First-principles data

baddeleyite (zirconium oxide), Cl_O-F_O pair, charge +1, spin 1/2, on the O site with 3 Zr at a mean 2.09 Å and the O site with 3 Zr at a mean 2.09 Å, about C1 symmetry, nucleus: Zr with 7 O at 2.05 to 2.26 Å, 3.23 Å from the atom with the most spin
functional: HSE
remark: not checked against measurements
quadrupole coupling eQVzz/h of ⁹¹Zr: -31.5 MHz
field-gradient asymmetry η: 0.70

amorphous In-Ga-Zn oxide (In:Ga:Zn = 3:1:1), O atom (bonded to 2 In and 2 Zn; 3.26 Å from the defect) at an O vacancy holding one H (charge +1; as H on metal; the missing O was bonded to 2 In, 1 Ga and 1 Zn; nearest metals Ga at 1.8 Å, Zn at 2.3 Å, In at 2.6 Å, In at 2.9 Å and In at 3.1 Å)
functional: LAK on r2SCAN geometries
remark: such values missed their lab check; a learned potential made the glass
quadrupole coupling C_Q of ¹⁷O: 2.11 MHz

2H-MoTe2 (P63/mmc) with C on 2.08% of the Te sites (5.4×10²⁰ cm⁻³), bulk layered crystal, periodic array of neutral dopants, at the undoped r2SCAN+rVV10 lattice, site symmetry 3m
functional: r2SCAN+rVV10
remark: not checked against measurements
mean nearest-neighbor distance of C: 2.195 Å
shortest nearest-neighbor distance of C: 2.033 Å
longest nearest-neighbor distance of C: 2.680 Å
displacement of C from the lattice site: 1.16 Å
mean nearest-neighbor distance of the replaced atom in the undoped host: 2.722 Å

near-interfacial oxygen vacancy in the Si2N2O/Si(001) system, a-Si2N2O side, 1.9 Å from interface 1, site with 2 Si nearest neighbors
functional: HSE
remark: one site in one model; shallow levels aren't counted
stable charge across the gap of Si: 0.00 e

wurtzite Al0.86Sc0.14N(0001) film sandwiched between two Ta(111) electrodes under short-circuit boundary conditions, 8-cation-plane alloy film, zigzag-chain minority-cation order, Ta (bcc) strained to match, abrupt contacts, single-domain state
functional: r2SCAN+rVV10
remark: not checked against measurements; an electrode reconstructed
out-of-plane electric field in the film (negative if it opposes the polarization): -0.3 MV/cm

monoclinic HfO2 (P21/c), Sn on Hf's site next to W on Hf's site, charge -1, spin 1/2, about C1 symmetry, nucleus: O with 1 W at 2.12 Å, 2 Hf at 2.14 to 2.21 Å and 1 Sn at 2.38 Å, 2.12 Å from the atom with the most spin
functional: HSE
remark: this charge is never the stable one; may be spin-contaminated
net p spin on the atom (in its PAW sphere): -0.040 electrons

OH- and H-covered GaAs(110), each outermost Ga bearing one OH and each outermost As one H, reaction O-H* + WF6 → O-WF5* + HF (first ligand exchange), surface supercell of 1.35 nm²
functional: r2SCAN+rVV10
remark: this method missed its lab check on barriers
activation barrier (from the adsorbed state): 0.99 eV
transition-state energy (relative to the separated reactants): -0.19 eV
reverse barrier (from the adsorbed products): 1.32 eV
overall barrier (largest rise from any state to a later one, desorption included): 0.99 eV

amorphous In2O3, In atom (with a share of the trapped electrons; neighbours O at 2.15, 2.20, 2.22, 2.32 and 2.48 Å; nearest metal In at 2.82 Å; 3.98 Å from the defect) at interstitial H (charge -1; as a hydroxyl; nearest metals In at 2.5 Å, In at 2.6 Å, In at 2.7 Å, In at 2.8 Å and In at 2.9 Å)
functional: LAK ΔSCF on r2SCAN geometries
remark: not checked against measurements; a learned potential made the glass; it may ionize in a larger cell; metals trap two of the electrons, and in HSE06 such forms are almost never as stable as charge +1; includes a lasting rearrangement of the glass; without the cell's charged background, about 0.2 eV higher per unit of positive charge
core-level In 3d binding-energy shift (relative to its element's mean in the defect-free film): -0.11 eV

α-phase AlF3(11-20), ligand transfer F* + Hhfac → hfac* + HF, which hands hfac to a top Al atom (originally bonded to 5 F), cell area 1.39 nm²
functional: rev-vdW-DF2//r2SCAN+rVV10
remark: not checked against measurements
adsorption energy before reaction (negative if bound): -1.51 eV
reaction energy (from the separated reactants to the separated products): -1.00 eV
reaction energy (from the separated reactants to the adsorbed products, before desorption): -0.57 eV

amorphous phase of MgAl2O4, reaction Mg-O + HF → Mg-F + H-O of one molecule with one Mg-O bond, one Mg–O bond (1.96 Å, chosen for a low saddle-point energy), Mg under attack 5-fold coordinated by O, leaving O shared by 2 Al and 1 Mg at 109° and 133° to the bond
functional: transition-state theory on r2SCAN+rVV10
remark: not checked against measurements; a learned potential made the glass; other bonds change too; the search is unsure in glasses with a metal; includes the molecule's move from another atom, where it may react more easily; rough, as the saddle's unstable mode wasn't resolved; the attacked bond doesn't fully break; no tunnelling or back reaction
log10 of the rate constant in s⁻¹ (once the molecule is beside the bond, 400 °C): 11.1
log10 of the rate constant in s⁻¹ (once the molecule is beside the bond, 900 °C): 11.8

In-Zn-O in the amorphous phase (In:Zn at. ratio 1:1), O atom (bonded to 1 In and 3 Zn; 2.80 Å from the defect) at an O vacancy holding one H (charge -1; as H on metal; the missing O was bonded to 1 In and 3 Zn; nearest metals Zn at 2.2 Å, Zn at 2.2 Å, Zn at 2.2 Å, In at 2.3 Å and Zn at 2.7 Å)
functional: HSE06 on r2SCAN geometries
remark: such values missed their lab check; a learned potential made the glass; it may ionize in a larger cell; metals trap two of the electrons, and in HSE06 such forms are almost never as stable as charge +1; the sign means little, as η is near 1
quadrupole coupling C_Q of ¹⁷O: -2.75 MHz

reaction Ta((CH3)3CN)(N(CH3)2)3(NH2)* → Ta((CH3)3CN)(N(CH3)2)3* + NH2* on N-terminated ε-TaN(10-11)
functional: harmonic transition-state theory on optB88-vdW//rev-vdW-DF2
remark: the same calculation in rev-vdW-DF2 missed its lab check on barriers
log10 of the forward rate constant in s⁻¹ (200 °C): 9.5
log10 of the forward rate constant in s⁻¹ (300 °C): 9.9
log10 of the forward rate constant in s⁻¹ (400 °C): 10.2
log10 of the backward rate constant in s⁻¹ (300 °C, per site at unit coverages): -0.1

the reaction Al(CH3)2ClI* → Al(CH3)2I* + Cl* on Al-terminated D023-ZrAl3(110)
functional: harmonic transition-state theory on r2SCAN+rVV10//rev-vdW-DF2
remark: the same calculation in rev-vdW-DF2 missed its lab check on barriers
log10 of the forward rate constant in s⁻¹ (200 °C): 6.3
log10 of the forward rate constant in s⁻¹ (300 °C): 7.4
log10 of the forward rate constant in s⁻¹ (400 °C): 8.2
log10 of the backward rate constant in s⁻¹ (300 °C, per site at unit coverages): 4.7

MoCl5 adsorbed on the Mo(321) surface precovered with 7.2 × 10^14 CO/cm², A = 1.11 nm²
functional: RPBE//rev-vdW-DF2
remark: the same calculation in rev-vdW-DF2 missed its lab check on clean surfaces; the layer rearranges into a higher form than its reference, and a lower one may exist; it may split as it lands; an adsorbed state may be short-lived
change in adsorption energy from the clean surface (positive if weaker): 2.80 eV

OH-terminated α-cristobalite SiO2(101) with 4.9 OH nm⁻² as single silanols, reaction Mg-O-H* + Zr(NMe2)4 → Mg-O-Zr(NMe2)3* + HNMe2 (next cycle's ligand exchange; following O-H* + MgCp2 → O-Mg(C5H5)* + CpH and then O-Mg(C5H5)* + H2O → O-Mg(OH)* + CpH; the grafted Mg is bonded to two O and one OH of the surface), simulation cell of area 1.63 nm²
functional: HSE06-D3(BJ)//r2SCAN+rVV10
remark: not checked against measurements; the starting surface has a lower form
reaction energy (from the separated reactants to the separated products): -1.60 eV
reaction energy (from the separated reactants to the adsorbed products, before desorption): -2.82 eV
desorption energy of the gaseous product: 1.22 eV

In-Zn-O in the amorphous phase (In:Zn at. ratio 1:5), Zn atom (bonded to 4 O; 3.92 Å from the defect) at interstitial H (charge -1; as H on metal; nearest metals In at 1.8 Å, Zn at 2.7 Å, In at 2.8 Å, Zn at 2.9 Å and Zn at 2.9 Å)
functional: r²SCAN
remark: such values missed their lab check; a learned potential made the glass; usually not the lowest form at this charge; includes a lasting rearrangement of the glass
quadrupole coupling C_Q of ⁶⁷Zn: -20.0 MHz
field-gradient asymmetry η: 0.60

clean (10-10)-oriented AlN surface, N atom (bonded to 2 C and Hf, and to Al of the surface; one of 2 alike) of adsorbed HfCp(NMe2)3 (with a ligand detached from its metal), adsorbate coverage of 0.59 per nm²
functional: PBEsol ΔSCF on r2SCAN+rVV10 geometries
remark: not checked against measurements; partly dissociated, with a bond stretched by over 18%; at best metastable, as a reacted form is lower
core-level N 1s binding-energy shift (relative to N bonded to 2 C and Hf in gaseous HfCp(NMe2)3, a mean over 3 such atoms): 0.82 eV

InGaZnO4 (IGZO), recoiling O atom, layered structure with Ga/Zn ordering, lattice parameters b < a < c, bonded to 1 Ga and 3 In, 182-atom cell, 0 K, knock-on direction roughly 3° off [010], 43° away from the nearest bond direction, path passing 0.2 Å from the O atom 3.3 Å ahead, one trajectory after a 15.7 eV recoil
functional: r2SCAN molecular dynamics
number of vacant Ga sites left: 0.00
number of vacant In sites left: 0.00
number of vacant O sites left: 1
number of vacant Zn sites left: 0.00
number of atoms left out of place (interstitial, shifted or on another element's site): 2
number of atoms that took a like atom's site: 0.00

hydroxylated wurtzite ZnO(0001), with 5.6 bridging OH per nm², surface O atom (bonded to H and Zn; accepting an H bond from O; 0.6 Å above the adsorbate-free surface's top heavy atom) beside intact adsorbed SiMe3(NMe2), coverage 0.92 per nm²
functional: PBEsol ΔSCF on r2SCAN+rVV10 geometries
remark: its lab check passed, but had no case like this; the slab has an unscreened polarization field; the slab's own field lowers the top's lines by roughly 0.2 eV against the substrate's; a bond of the surface opens
core-level O 1s binding energy (from the vacuum level of the adsorbate-free surface, calibrated to one measured line): 533.74 eV
core-level O 1s binding-energy shift (relative to the substrate's own line): 0.22 eV

W2C (tungsten semicarbide) (P-31m), O_i, H2O and H2 partial pressures of 1 bar each, compound formation neglected
functional: r²SCAN
remark: not checked against measurements
log10 of the solubility in O atoms per host atom (100 °C): -27.0
log10 of the solubility in O atoms per host atom (400 °C): -16.1
log10 of the solubility in O atoms per host atom (800 °C): -10.8

hydrogen interstitial defect in amorphous In-Sn-Zn oxide of metal composition In:Sn:Zn = 4:1:1, Δμ = 0 relative to ½H2, E_F = CBM, sample 2 with 150 atoms
functional: HISS
remark: a learned potential made the glass; not checked against measurements
formation energy at the most stable site (charge +1): -1.27 eV
formation energy at the most stable site (charge -1, counting only the hydride at -1): 0.59 eV

theta-aluminium oxide, N_O-H_i pair, charge +1, spin 1/2, on the O site with 3 Al at a mean 1.79 Å, about C1 symmetry, nucleus: H with 1 O at 1.07 Å, part of the defect, 3.15 Å from the atom with the most spin
functional: PBEsol on HSE06 geometries
remark: this charge is never the stable one
isotropic ¹H hyperfine coupling a: 0.07 MHz
axial ¹H hyperfine coupling b (A∥ = a + 2b): 2.03 MHz
net spin on the atom (in its Voronoi cell): 0.000 electrons

hexagonal lanthanum(III) oxide, Y_La-O_i pair, charge -1, spin 1/2, about Cs symmetry, nucleus: O with 4 La at 2.28 to 2.44 Å and 1 O at 2.51 Å, 2.51 Å from the atom with the most spin
functional: HSE
remark: this charge is never the stable one
principal ¹⁷O hyperfine value (smallest in size): -1.82 MHz
principal ¹⁷O hyperfine value (middle in size): -1.92 MHz
principal ¹⁷O hyperfine value (largest in size): -14.7 MHz
core-polarization part of the isotropic ¹⁷O hyperfine coupling: 3.51 MHz

unsupported (111) nanosheet comprising 6 cationic layers of orthorhombic Pca21-ZrO2, P along c, +P face capped with 1 OH⁻ and −P face with 1 H⁺, 2 Gd substituting Zr plus 1 O vacancy per 46 Å² cell, dopants in the top cation layer of the −P face
functional: PBEsol on r2SCAN+rVV10 geometries
remark: the same calculation in r2SCAN+rVV10 missed its lab check; includes a lasting rearrangement of the host; the doped film is only metastable with the dopants in the middle
segregation energy from the film's middle (negative if favorable): -0.603 eV per Gd